DFT results

Task: estimate the HSE06 ΔSCF on r2SCAN+rVV10 geometries result for a Cl atom (bonded to B; accepting an H bond from N; one of 2 alike) of intact adsorbed BCl3 on amine-functionalized monoclinic HfO$_2$(001) bearing 3.8 bridging NH$_2$ and 3.8 bridging OH groups per square nanometer (surface concentration Γ = 0.95 nm⁻²) (remark: not checked against measurements; the surface is metastable, as it has a lower form).
Answer: Cl 2p3/2 BE shift (reference: Cl attached to B in BCl$_3$ vapor) -3.39 eV